DFT results

Q: What does r2SCAN+rVV10 give for Si dangling bond back-bonded to one Ge, one O and one Si near the interface of HfO₂/SiO₂ on Si₀.₇₅Ge₀.₂₅(001) pseudomorphically strained to Si (0.6 Å into the Si0.75Ge0.25 from interface 1, the upper (001) face of Si0.75Ge0.25 against SiO2, total charge 0, reaction: Si-H + H2S → Si-SH + H2) (remark: one path at one site in one model; an end point may not be fully relaxed; not checked against measurements)?
A: The energy of the transition state relative to the neutral passivated site alone and H2S in the gas is 2.14 eV.